{"formula": "dilithium oxide", "sg": "No. 136", "case": "(101) surface plane, 10.0 Å film", "xc": "sX-LDA", "ionization potential [eV]": 5.18}
{"formula": "CdSiSb2", "case": "(110) film, about 9 Å thick (on the ordered crystal's own axes), with Bi for the outermost Sb", "xc": "DFT (PBEsol)", "ionization potential [eV]": 4.41}
{"formula": "NaLaSe2", "sg": "No. 166", "case": "(11-20) surface plane, 13.0 Å film", "xc": "sX-LDA", "ionization potential [eV]": 5.09}
{"formula": "Sr2HfTe4", "sg": "Pbam", "case": "(010) surface, 13.1 Å film", "xc": "HSE12s", "ionization potential [eV]": 4.90}
{"formula": "KTlS", "sg": "No. 11", "case": "(100) surface plane, 22.2 Å film", "xc": "DFT-LDA", "ionization potential [eV]": 3.62}
{"formula": "LaBiO2Se", "sg": "P21/m", "case": "(010) surface, 6.1 Å film", "xc": "HSE06 hybrid DFT", "ionization potential [eV]": 4.83}
{"formula": "dimagnesium silicate", "sg": "No. 70", "case": "(001) surface plane, 10.8 Å film", "xc": "r2SCAN meta-GGA", "ionization potential [eV]": 7.12}
{"formula": "Ga2Si2O7", "sg": "No. 14", "case": "(010) surface plane, 9.4 Å film", "xc": "DFT-LDA", "ionization potential [eV]": 7.92}
{"formula": "ScInSe2", "sg": "No. 166", "case": "(11-20) surface plane, 5.8 Å film", "xc": "r2SCAN meta-GGA", "ionization potential [eV]": 4.39}
{"formula": "LaPTe", "case": "(010) film, about 8 Å thick (on the ordered crystal's own axes), with Se for the outermost Te", "xc": "HSE06 hybrid DFT", "ionization potential [eV]": 4.28}
{"formula": "MgLa2P2", "sg": "No. 127", "case": "(101) surface plane, 10.6 Å film", "xc": "r²SCAN+SOC", "ionization potential [eV]": 3.05}
{"formula": "NaAlSe2", "sg": "I-42d", "case": "(110) surface, 9.4 Å film", "xc": "HSE06 hybrid DFT", "ionization potential [eV]": 6.19}